Calculated properties

Q: What does r2SCAN give for Na₂ScInS₄ (R3̄m, no. 166) (carriers: holes, per-atom: 0.1)?
A: The superconducting temperature with 0.1 holes per atom in r2SCAN is 0.0 K, the superconducting temperature by anisotropic theory with 0.1 holes per atom in r2SCAN is 0.1 K, the electron-phonon coupling λ with 0.1 holes per atom in r2SCAN is 0.29 and the logarithmic mean energy of the phonons that couple with 0.1 holes per atom in r2SCAN is 14.4 meV.

Q: What does r2SCAN give for TeSe2 (C2) (carriers: holes, per-atom: 0.1)?
A: The superconducting temperature with 0.1 holes per atom in r2SCAN is 1.2 K, the superconducting temperature by anisotropic theory with 0.1 holes per atom in r2SCAN is 1.3 K, the electron-phonon coupling λ with 0.1 holes per atom in r2SCAN is 0.53 and the logarithmic mean energy of the phonons that couple with 0.1 holes per atom in r2SCAN is 7.8 meV.

Q: What does r2SCAN give for Li₂BiSbSe₄ (P2/m, no. 10) (carriers: holes, per-atom: 0.1)?
A: The superconducting temperature with 0.1 holes per atom in r2SCAN is 12.2 K, the superconducting temperature by anisotropic theory with 0.1 holes per atom in r2SCAN is 12.6 K, the electron-phonon coupling λ with 0.1 holes per atom in r2SCAN is 1.81 and the logarithmic mean energy of the phonons that couple with 0.1 holes per atom in r2SCAN is 6.9 meV.

Task: estimate the r2SCAN result for SiN (P6₃/mmc, no. 194) (carriers: holes, per-atom: 0.1).
Answer: superconducting temperature with 0.1 holes per atom in r2SCAN 19.3 K, superconducting temperature by anisotropic theory with 0.1 holes per atom in r2SCAN 20.2 K, electron-phonon coupling λ with 0.1 holes per atom in r2SCAN 0.94 and logarithmic mean energy of the phonons that couple with 0.1 holes per atom in r2SCAN 26.3 meV

Task: estimate the r2SCAN result for zinc blende MgTe (carriers: holes, per-atom: 0.1).
Answer: superconducting temperature with 0.1 holes per atom in r2SCAN 1.4 K, superconducting temperature by anisotropic theory with 0.1 holes per atom in r2SCAN 1.4 K, electron-phonon coupling λ with 0.1 holes per atom in r2SCAN 0.86 and logarithmic mean energy of the phonons that couple with 0.1 holes per atom in r2SCAN 2.7 meV

Q: What does r2SCAN give for NaLiB₂C₂ (P3̄m1, no. 164) (carriers: holes, per-atom: 0.1)?
A: The superconducting temperature with 0.1 holes per atom in r2SCAN is 49.5 K, the superconducting temperature by anisotropic theory with 0.1 holes per atom in r2SCAN is 97.5 K, the electron-phonon coupling λ with 0.1 holes per atom in r2SCAN is 1.01 and the logarithmic mean energy of the phonons that couple with 0.1 holes per atom in r2SCAN is 58.6 meV.

Q: What does r2SCAN give for LaRhS3 (Pnma) (carriers: holes, per-atom: 0.1)?
A: The superconducting temperature with 0.1 holes per atom in r2SCAN is 0.2 K, the superconducting temperature by anisotropic theory with 0.1 holes per atom in r2SCAN is 0.1 K, the electron-phonon coupling λ with 0.1 holes per atom in r2SCAN is 0.32 and the logarithmic mean energy of the phonons that couple with 0.1 holes per atom in r2SCAN is 19.6 meV.

Task: estimate the r2SCAN result for CdZnSiTe₄ (I4̄, no. 82) (carriers: holes, per-atom: 0.1).
Answer: superconducting temperature with 0.1 holes per atom in r2SCAN 2.7 K, superconducting temperature by anisotropic theory with 0.1 holes per atom in r2SCAN 3.0 K, electron-phonon coupling λ with 0.1 holes per atom in r2SCAN 0.69 and logarithmic mean energy of the phonons that couple with 0.1 holes per atom in r2SCAN 7.8 meV

Task: estimate the r2SCAN result for CdTe₂ (Pa3̄, no. 205) (carriers: holes, per-atom: 0.1).
Answer: superconducting temperature with 0.1 holes per atom in r2SCAN 0.0 K, superconducting temperature by anisotropic theory with 0.1 holes per atom in r2SCAN 0.0 K, electron-phonon coupling λ with 0.1 holes per atom in r2SCAN 0.23 and logarithmic mean energy of the phonons that couple with 0.1 holes per atom in r2SCAN 8.8 meV

Task: estimate the r2SCAN result for HgTe4 (P3121) (carriers: holes, per-atom: 0.1).
Answer: superconducting temperature with 0.1 holes per atom in r2SCAN 4.3 K, superconducting temperature by anisotropic theory with 0.1 holes per atom in r2SCAN 4.3 K, electron-phonon coupling λ with 0.1 holes per atom in r2SCAN 0.91 and logarithmic mean energy of the phonons that couple with 0.1 holes per atom in r2SCAN 6.2 meV

Q: What does r2SCAN give for TeSe (P3₁21, no. 152) (carriers: holes, per-atom: 0.1)?
A: The superconducting temperature with 0.1 holes per atom in r2SCAN is 2.9 K, the superconducting temperature by anisotropic theory with 0.1 holes per atom in r2SCAN is 3.0 K, the electron-phonon coupling λ with 0.1 holes per atom in r2SCAN is 0.83 and the logarithmic mean energy of the phonons that couple with 0.1 holes per atom in r2SCAN is 5.4 meV.

Task: estimate the r2SCAN result for MgCdP₄ (F222, no. 22) (carriers: holes, per-atom: 0.1).
Answer: superconducting temperature with 0.1 holes per atom in r2SCAN 6.4 K, superconducting temperature by anisotropic theory with 0.1 holes per atom in r2SCAN 6.9 K, electron-phonon coupling λ with 0.1 holes per atom in r2SCAN 0.78 and logarithmic mean energy of the phonons that couple with 0.1 holes per atom in r2SCAN 13.6 meV

Task: estimate the r2SCAN result for As₂SeS₂ (P2₁, no. 4) (carriers: holes, per-atom: 0.1).
Answer: superconducting temperature with 0.1 holes per atom in r2SCAN 8.3 K, superconducting temperature by anisotropic theory with 0.1 holes per atom in r2SCAN 8.8 K, electron-phonon coupling λ with 0.1 holes per atom in r2SCAN 1.22 and logarithmic mean energy of the phonons that couple with 0.1 holes per atom in r2SCAN 7.6 meV

Q: What does r2SCAN give for MgGaSiAs₃ (Cc, no. 9) (carriers: holes, per-atom: 0.1)?
A: The superconducting temperature with 0.1 holes per atom in r2SCAN is 1.5 K, the superconducting temperature by anisotropic theory with 0.1 holes per atom in r2SCAN is 1.5 K, the electron-phonon coupling λ with 0.1 holes per atom in r2SCAN is 0.52 and the logarithmic mean energy of the phonons that couple with 0.1 holes per atom in r2SCAN is 11.4 meV.